Simulation summary

r²SCAN run on 4H-carborundum, C vacancy defect paired with a H interstitial defect (Vac_C–H_i), 4H polytype, charge +1, Cs symmetry, atom: the defect's H, with 2 Si as neighbours (remark: may depend on the cell's size and k-points) finished: highest single-atom vibrational wavenumber with all other atoms frozen = 1588 1/cm, Einstein wavenumber along the intermediate principal axis (all other atoms fixed) = 897 1/cm, lowest principal Einstein frequency of the atom with the rest of the lattice held fixed = 885 1/cm
r²SCAN run on monoclinic hafnium dioxide (space group #14), substitutional N impurity at the O site (N_O), charge -1, at a 4-fold site of O, C1 symmetry, atom: the defect's N, with 4 Hf and 2 O as neighbours finished: highest single-atom vibrational wavenumber with all other atoms frozen = 677 1/cm, Einstein wavenumber along the intermediate principal axis (all other atoms fixed) = 593 1/cm, lowest principal Einstein frequency of the atom with the rest of the lattice held fixed = 553 1/cm
r²SCAN run on alpha-quartz silicon dioxide (space group #154), substitutional Al impurity at the Si site paired with a substitutional Mg impurity at the Si site (Al_Si–Mg_Si), charge -1, C1 symmetry, atom: the defect's Al, with 4 O as neighbours finished: highest single-atom vibrational wavenumber with all other atoms frozen = 657 1/cm, Einstein wavenumber along the intermediate principal axis (all other atoms fixed) = 545 1/cm, lowest principal Einstein frequency of the atom with the rest of the lattice held fixed = 420 1/cm
r²SCAN run on diamond cubic elemental silicon (space group #227), H interstitial defect paired with a N interstitial defect (H_i–N_i), charge 0, C1 symmetry, atom: the defect's N, with 1 H and 2 Si as neighbours (remark: the structure may be metastable in r2SCAN) finished: highest single-atom vibrational wavenumber with all other atoms frozen = 996 1/cm, Einstein wavenumber along the intermediate principal axis (all other atoms fixed) = 953 1/cm, lowest principal Einstein frequency of the atom with the rest of the lattice held fixed = 199 1/cm